First-principles data

When an O atom (bonded to 2 In and 1 Ga; 2.99 Å from the defect) at an O vacancy holding one H (charge +1; as H on metal; the missing O was bonded to 2 In and 1 Zn; nearest metals Zn at 1.9 Å, In at 2.1 Å, In at 2.3 Å, Ga at 3.2 Å and Ga at 3.3 Å) in amorphous InGaZnO4 quenched at 270 K/ps is calculated with r2SCAN meta-GGA (remark: such values missed their lab check; a learned potential made the glass), the quadrupole coupling C_Q of ¹⁷O is 5.25 MHz and the field-gradient asymmetry η is 0.42.
When an O atom (bonded to 2 In and 1 Ga; 2.44 Å from the defect) at an O vacancy holding two H (charge 0; as two H on metals; the missing O was bonded to 2 Ga and 1 Zn; nearest metals Ga at 1.7 Å, Zn at 2.0 Å, Ga at 2.0 Å, Ga at 3.1 Å and In at 3.4 Å) in a-InGaZnO (In:Ga:Zn = 1:3:2) is calculated with LAK on r2SCAN geometries (remark: such values missed their lab check; a learned potential made the glass), the quadrupole coupling C_Q of ¹⁷O is 4.31 MHz.
When an O atom (bonded to 2 In, 1 Ga and 1 Zn; 3.59 Å from the defect) at an O vacancy holding one H (charge -1; as H on metal; the missing O was bonded to 2 In, 1 Ga and 1 Zn; nearest metals In at 1.8 Å, In at 1.9 Å, In at 2.7 Å, In at 3.3 Å and Ga at 3.6 Å) in a-InGaZnO (In:Ga:Zn = 5:1:3) is calculated with LAK on r2SCAN geometries (remark: such values missed their lab check; a learned potential made the glass; it may ionize in a larger cell; metals trap two of the electrons, and in HSE06 such forms are almost never as stable as charge +1), the quadrupole coupling C_Q of ¹⁷O is 2.30 MHz.
When an O atom (bonded to 4 Ga; 3.14 Å from the defect) at an O vacancy holding one H (charge +1; as H on metal; the missing O was bonded to 3 Ga; nearest metals Ga at 1.9 Å, Ga at 2.2 Å, Ga at 2.3 Å, Ga at 3.3 Å and Ga at 3.7 Å) in amorphous form of Ga2O3 is calculated with LAK on r2SCAN geometries (remark: such values missed their lab check; a learned potential made the glass), the quadrupole coupling C_Q of ¹⁷O is 2.19 MHz.